Computed values

According to hybrid DFT (HSE06), monoclinic Mg₃Sn₄GeO₈ (Pm) (pressurized to 3 GPa) has a calculated energy band gap of 0.80 eV. At the DFT (LDA) level, hexagonal HfTiAl (P6₃/mmc) shows a DOS near EF (about ±0.2 eV) of 1.100 states/eV per atom. At the DFT-PBEsol level, Sc4Sb2SiP (P-3m1) shows a ΔEf of -0.99 eV/atom. According to hybrid DFT (HSE06), monoclinic ZnAl₂SnN₄ (Pm) (Pm-type order, 46% pairs of dissimilar atoms) has a mean atomic volume of 11.9 A^3/atom. According to DFT-PBEsol, cubic UNi₂Sn has a DOS near EF (about ±0.2 eV) of 1.326 states/eV per atom, an average electron speed at the Fermi level of 1.776 10⁵ m/s, a Voigt–Reuss–Hill shear modulus of 51.88 GPa, an E_VRH of 140.8 GPa, a c11 of 257.0 GPa and a c12 of 116.7 GPa. At the DFT-PBEsol level, rhombohedral Pb₃Hg₂SSe₄ (R3m) shows a ΔEf of -0.34 eV/atom. At the hybrid DFT (HSE06) level, tetragonal BaYbCu₂Se₂F₂ (P4mm) (lattice parameters set to BaEuCu₂Se₂F₂ values) shows a median photon energy hν for optical transitions of 6.601 eV. At the MACE-MPA-0 (machine-learned potential) level, hexagonal Ti₄SnSiC₂ (P6̄m2) (-1% uniaxial deformation along [112̄0]) shows a total energy per atom referenced to zero strain of 1.054 meV atom⁻¹ and a uniaxial stress σ (positive in tension) of -2.448 GPa. At the DFT (LDA) level, monoclinic Sn₂SiSe₃S (Cc) (remark: doubtful: it includes the strain energy of another functional's geometry) shows a ΔEf of -0.39 eV/atom. At the DFT-PBEsol level, rhombohedral HfTiNi₂Si₂ (R3m) ((0001)-plane biaxial strain: -1%) shows an electron effective mass of 0.72 m0. At the evGW0@r2SCAN level, monoclinic Ca₂LaBiO₆ (C2/m) shows a calculated lowest direct band-gap energy E_dir of 3.795 eV. At the HLE17 level, trigonal SbSeBr (P3m1) (P3m1-type order, 12% pairs of dissimilar atoms) shows a DOS near EF (about ±0.4 eV) of 0.447 states/eV per atom. According to DFT (r2SCAN), hexagonal ScHf₃C₂Te₂ (P6̄m2) has a DOS near EF (about ±0.4 eV) of 0.304 states/eV per atom and a ΔE relative to the P3m1 configuration of -0.767 meV atom⁻¹. According to r2SCAN+rVV10, trigonal MoSn₂S₂Se₄ (P3m1) (pressurized to 3 GPa) has a mean atomic volume of 21.7 A^3/atom. At the r2SCAN+D4 level, trigonal Cd₃Be₅S₄Se₄ (P3m1) (pressurized to 12 GPa) shows a mean atomic volume of 17.0 A^3/atom. At the DFT-PBEsol level, monoclinic Cs₂KInCl₄ (Cm) shows an incompressibility of 12 GPa.